Computed values

We ran r2SCAN on K2Cu2HfS4 (#12) and found that its electron effective mass is 0.55 m_e. We ran r2SCAN+rVV10 on Cu3In3SiSe8 (P-4) and found that its electron effective mass is 0.13 m_e. We ran r2SCAN+rVV10 on Rb3La2NpSe6 (#12) and found that its electron effective mass is 0.58 m_e. We ran r2SCAN on Ag3RuBr2F6 (#12) and found that its electron effective mass is 15.00 m_e. We ran r2SCAN+rVV10 on Na2ZrGeTe4 (#10) and found that its electron effective mass is 0.46 m_e. We ran r2SCAN+U+rVV10 on Hg2CrF8 (#12) and found that its electron effective mass is 17.00 m_e. We ran r2SCAN on RbCoHfS3 (P21/m) and found that its electron effective mass is 0.70 m_e. When YPuCl6 (#5) is calculated with r2SCAN+rVV10, the electron effective mass is 49.00 m_e. We ran r2SCAN on Sr3Y2Ge3O12 garnet and found that its electron effective mass is 0.43 m_e. When MgCdTe2 (#8) is calculated with r2SCAN+rVV10, the electron effective mass is 0.17 m_e. We ran r2SCAN on Ca2AuN (#166) and found that its electron effective mass is 0.19 m_e. When TbTm3(PO4)4 (#8) is calculated with r2SCAN, the electron effective mass is 1.70 m_e. We ran r2SCAN on K3LiHf2S6 (C2/m) and found that its electron effective mass is 0.85 m_e. When CaCuCrS3 (#11) is calculated with r2SCAN, the electron effective mass is 2.50 m_e. When monoclinic gadolinium tungstate is calculated with r2SCAN, the electron effective mass is 2.20 m_e. We ran r2SCAN on Ba2AmTaO6 (#12) and found that its electron effective mass is 4.00 m_e.